DFT results

## Bi interface diffusion at the Rh(111) ∥ α-quartz SiO2(0001) CSL interface (O-terminated), 13:4 supercell match, relative rotation 13.9°, with the strain (-1.5% and -1.5%) applied to SiO2
GGA-PBEsol results
remark: the same calculation in r2SCAN missed its lab check; an idealized interface; metastable, as the host can rebuild around the defect; the defect probably lies lower away from the interface; may depend on the cell's width
E_m(Bi_i) along [-101], interstitial or interstitialcy: 2.75 eV
E_m(Bi_i) along [1-21], interstitial or interstitialcy: 2.75 eV